We ran Boltzmann equation in PET-MAD, on a structure that the potential relaxed and DFT didn't on Ag4PbMg13In2Te20 (I-4) (temperature: 300) and found that its κ_C/(κ_P + κ_C) at 300 K (phonon BTE, ML potential) is 8.56 %, its relative contribution of four-phonon processes to the scattering of heat-carrying modes at 300 K, from the Boltzmann transport equation with a machine-learned potential is 19.4 %, its κ-weighted median phonon MFP (MLIP, BTE, 300 K) is 124.7 nm, its aa component of the lattice thermal conductivity tensor at 300 K (phonon Boltzmann equation, ML interatomic potential) is 1.95 W/m·K, its b-axis lattice thermal conductivity at 300 K (machine-learned interatomic potential, phonon BTE) is 1.95 W/m·K and its lattice thermal conductivity along the c axis at 300 K (BTE, MLIP) is 1.87 W/m·K.